We ran HSE06 on r2SCAN geometries on an O atom (bonded to 1 In, 1 Ga and 2 Zn at 1.83 to 2.49 Å) in InGaZnO4 (amorphous, low density, 5.53 g/cm³) (non-defective cell, melt-quench realization 6) (remark: such values missed their lab check; a learned potential made the glass) and found that its ¹⁷O quadrupole coupling constant (C_Q) is 4.21 MHz.